We ran DFT-r2SCAN on intermetallic Sr₃Zn₂Al₃ (Cmcm, #63) and found that its Zn 3d PDOS per atom integrated over occupied states is 10, its Zn 3d-band center vs. E_F (occupied states) is -7.38 eV, its Al 3p PDOS per atom integrated over occupied states is 3.1 and its Al 3p-band center vs. E_F (occupied states) is -1.81 eV.